DFT results

## Y6GaSn2 (P-62m)
r2SCAN results
nearest neighbours (Y–Ga): 2.97 Å
nearest neighbours (Y–Sn): 3.17 Å

## NiP4Tc3 (Pm, #6)
r2SCAN results
unscreened plasma energy of free electrons: 2.33 eV
least unscreened plasma energy over polarisations: 1.54 eV
lowest plasmon: 23.18 eV
sunlight absorbed by an opaque piece: 50 %
daylight through a 10 nm film: 23 %
width of hyperbolic range: 0.00 eV

## MgSe4SnTl2 (I-42m, #121)
r2SCAN+rVV10 shifted to the HSE06 gap results
refractive index at long wavelengths: 2.86
electronic permittivity: 8.17
refractive index at 589 nm: 3.31
birefringence at long wavelengths: 0.071
birefringence at 589 nm: 0.048
onset of direct absorption at 1 per μm: 2.22 eV

## AlMg4Pd (I422, #97)
r2SCAN results
electrons per atom (filled shells, Pd 4d): 9.6
band centre from the Fermi level (filled shells, Pd 4d): -3.60 eV
electrons per atom (filled shells, Al 3p): 3.5
band centre from the Fermi level (filled shells, Al 3p): -2.81 eV